DFT results

* bare (-111) surface of monoclinic ZrO2, surface Zr atom (bonded to 5 O, and to O of the adsorbate; 1.1 Å below the adsorbate-free surface's top heavy atom) beside intact adsorbed CF3COOH, adsorbate coverage of 0.75 per nm²: r²SCAN ΔSCF on r²SCAN+rVV10 geometries (remark: its lab check passed, but had no case like this; its calibration, in a metal, may not carry over; at best metastable, as a reacted form is lower; a bond of the surface opens; less sure for a transition metal in a compound) Zr 3d5/2 BE (vs. E_vac of the adsorbate-free surface, one-point calibration to experiment) 186.67 eV
* hydroxylated hexagonal La2O3(0001), with 10.0 OH per nm², Zr atom (in C4H13N2OZr; bonded to 2 N and O, and to 3 O of the surface) of the adsorbed product of the step O-Zr(NMe2)3* + H2O → O-Zr(NMe2)2(OH)* + HNMe2 (earlier: Zr(NMe2)4 binds at O-H and loses NMe2 as HNMe2), coverage 0.83 per nm²: HSE06 ΔSCF on r²SCAN+rVV10 geometries (remark: its lab check passed, but had no case like this; one of several forms of this termination; the surface is metastable, as it has a lower form; its calibration, in a metal, may not carry over; the product may have lower forms; a little less sure, as it converged slowly; less sure for a transition metal in a compound) Zr 3d5/2 BE (vs. E_vac of the adsorbate-free surface, one-point calibration to experiment) 184.17 eV
* α-cristobalite SiO2 (101) with silanol number αOH = 4.9 nm⁻² (single silanols), Zr atom (bonded to 4 O, and to O of the surface) of intact adsorbed Zr(OiPr)4, adsorbate coverage of 0.61 per nm²: PBEsol ΔSCF on r²SCAN+rVV10 geometries (remark: its lab check passed, but had no case like this; its calibration, in a metal, may not carry over; at best metastable, as a reacted form is lower; less sure for a transition metal in a compound) Zr 3d5/2 BE (vs. E_vac of the adsorbate-free surface, one-point calibration to experiment) 186.24 eV
* Si3N4(0001) (β phase, NH2: 6.0 nm⁻², NH: 6.0 nm⁻²), Zr atom (in C6H18N3Zr; bonded to 3 N, and to 2 N of the surface) of the adsorbed product of the step N-Zr(NEtMe)3* + NH3 → N-Zr(NH2)(NEtMe)2* + HNEtMe (earlier: Zr(NEtMe)4 binds at N-H and loses NEtMe as HNEtMe), adsorbate coverage of 0.67 per nm²: HSE06 ΔSCF on r²SCAN+rVV10 geometries (remark: its lab check passed, but had no case like this; its calibration, in a metal, may not carry over; the product may have lower forms; less sure for a transition metal in a compound) Zr 3d5/2 BE (vs. E_vac of the adsorbate-free surface, one-point calibration to experiment) 184.16 eV
* clean (110) surface of GaAs, Zr atom (bonded to 4 Cl, and to 2 As and Ga of the surface) of intact adsorbed ZrCl4, adsorbate coverage of 0.74 per nm²: r²SCAN ΔSCF on r²SCAN+rVV10 geometries (remark: its lab check passed, but had no case like this; its calibration, in a metal, may not carry over; less sure, as electrons probably drifted into a level that the hole pulls down; less sure for a transition metal in a compound) Zr 3d5/2 BE (vs. E_vac of the adsorbate-free surface, one-point calibration to experiment) 187.07 eV